Simulation summary

Hf2SnZrSi4O16 in Immm, neutral vacant oxygen site (Va_O) (site 2 of 5), pure-element reservoirs, 24-atom supercell
functional: MACE-MPA-0 (machine-learned potential)
formation energy: 6.14 eV